* the gas-phase reaction As(OEt)3 → As(OH)(OEt)2 + C2H4: r2SCAN-D4//PBE0-D3(BJ) (remark: not checked against measurements) reaction enthalpy at 298 K 60.0 kJ mol⁻¹
* low quartz (silica), (P(Si)–Sn(Si)) defect complex, defect charge +1, C1 point symmetry: HSE06 at r2SCAN's lattice interatomic distance d_P–O from the defect P, averaged over 4 adjacent O atoms 1.530 angstrom
* orthorhombic MoN (molybdenum mononitride) [Pnma, no. 62], Ru(Mo): r2SCAN QTAIM atomic charge q(Ru) 0.92 e, magnetic moment on the Ru atom 0.0 Bohr magnetons, defect relaxation volume -0.9 Å³, shortest Ru-N interatomic distance 2.16 angstrom, shortest Ru-Mo interatomic distance 2.72 angstrom
* hexagonal MoP (molybdenum phosphide) [P-6m2, no. 187], suspended (0001)-oriented film, 0.8 nm in thickness,, 5 atomic layers, Mo-terminated on both sides, ordered H adlayer of 5.5 atoms/nm² on the top surface: PBEsol on rescaled r2SCAN geometries (remark: this method missed its lab check on elements' work functions) mean work function φ (upper and lower surfaces) 4.19 eV
* single Cu_Ru defect on a site 3.9 Å under the stepped (10-15) surface of Ru: RPBE on rescaled rev-vdW-DF2 geometries (remark: the same calculation in rev-vdW-DF2 missed its lab check on pure metals) energy to replace one ruthenium atom with copper using the elemental solids as reservoirs 0.79 eV
* reaction Sc(N(CH3)2)3(g) + 3 Al(CH3)3(g) → Al3Sc(s) + 3 CH3NCH2(g) + 3 C2H6(g) + 3 CH4(g): ωB97M-V with measured sublimation enthalpies and rev-vdW-DF2's formation energy of the solid (remark: this method missed its lab check) enthalpy of reaction at 298 K -0.82 eV
* Cu(111) (clean surface), Ge atom (in GeH3; bonded to 3 H, and to 3 Cu of the surface) of reacted GeH4 (split into GeH3 (on Cu) and H (on Cu)), 1.14 nm⁻² coverage: r2SCAN on r2SCAN+rVV10 geometries (remark: other products may be lower) initial-state Bader charge of Ge (no core hole) 0.78 e, final-state partial charge on Ge from Bader analysis, including the charge of the core hole 0.68 e, extra electrons in the adsorbate's Bader volumes with the core hole relative to the ground state (overestimate of charge transfer) 0.80
* hydroxylated monoclinic HfO2(-111), with 2.3 terminal OH and 2.3 bridging OH per nm², N atom (in C2H7N, which has no bond to the surface; bonded to H and 2 C) of reacted Hf(NMe2)4 (split into C6H18HfN3 (on Hf and O) and C2H7N (with H from the slab, with no bond to the surface)), coverage 0.76 per nm²: HSE06 ΔSCF on r2SCAN+rVV10 geometries (remark: its lab check passed, but had no case like this; other products may be lower) N 1s BE (vs. E_vac of the adsorbate-free surface, one-point calibration to experiment) 404.16 eV
* am-Ga2O3, O atom (bonded to 3 Ga; 2.29 Å from the defect) at an O vacancy holding one H (charge +1; as H on metal; the missing O was bonded to 3 Ga; nearest metals Ga at 1.8 Å, Ga at 1.9 Å, Ga at 2.4 Å, Ga at 3.3 Å and Ga at 3.6 Å): LAK on r2SCAN geometries (remark: such values missed their lab check; a learned potential made the glass) ¹⁷O quadrupole coupling constant (C_Q) 5.73 MHz
* freestanding (100)-oriented film of θ-phase Al2O3 (C2/m, 6 cation layers thick), indexed on a 11.8 × 2.9 × 5.6 Å cell, 2×1 cell, with 2 × (O replaced by NH) on each face per 33 Å² cell: r2SCAN+rVV10 (remark: not checked against measurements) effective co-ordination number of cation layer 1, counting inwards from each face and averaging the two 4.5, effective co-ordination number of cation layer 2, counting inwards from each face and averaging the two 4.9, effective co-ordination number of cation layer 3, counting inwards from each face and averaging the two 4.9
* N(CH3)3 adsorbed on Rh(111): rev-vdW-DF2 (remark: this method missed its lab check) adsorption energy (negative values indicate binding) -1.33 eV, E_f [CH4(g)/NH3(g)/H2(g) reference] 1.29 eV
* amorphous InGaZnO4, Ga atom (bonded to 5 O; 3.98 Å from the defect) at interstitial H (charge -1; as H on metal; nearest metals Zn at 1.6 Å, In at 1.9 Å, Zn at 2.6 Å, Ga at 3.0 Å and In at 3.3 Å): HSE06 on r2SCAN geometries (remark: such values missed their lab check; a learned potential made the glass; usually not the lowest form at this charge; the sign means little, as η is near 1) NQCC C_Q for Ga-71 -13.8 MHz
* the third transition state in the aqueous oxidation of the Si-Si bond of SiH2(OH)-Si(SiH3)(GeH3)2 (a cluster model of SiGe) by H2O2, 3 further explicit waters, etchant at 1 mol/L, multistep oxidation; at this point: Si-O forms, Si-Si breaks, O-O breaks and H transfer: B3LYP-D4/C-PCM r(Si–Si_leaving) 2.468 angstrom, magnitude of the imaginary wavenumber 422 1/cm
* gaseous Co(C8H7F3NO2)2 (C8H7F3NO2 has SMILES Cc1nc(C=C([O-])C(F)(F)F)oc1C), from the crystal with space group P21/c, 4 formula units per primitive cell: rev-vdW-DF2 μ 8.39 D, average Co-O bond distance 1.919 angstrom, average Co-N bond distance 1.945 angstrom
* cubic RhSi (rhodium silicide) [P213, no. 198], Si(i): r2SCAN + dilute-defect thermodynamics (remark: not checked against measurements; a host atom left its site as it relaxed; may not be converged with the cell's size) low-temperature effective formation energy at exact stoichiometry 4.92 eV
* otherwise H-terminated Si(110), reaction Al(CH3)3(g) → Al(CH3)2* + CH3* (dissociative adsorption) at two bonded surface atoms (bare Si and bare Si), surface cell area 1.25 nm²: r2SCAN+rVV10 (remark: this method missed its lab check on barriers; a barrierless path may exist; the saddle may be that of another motion) activation barrier relative to the adsorbed state 0.02 eV, transition state energy with respect to the isolated reactants -0.80 eV, reverse barrier 1.87 eV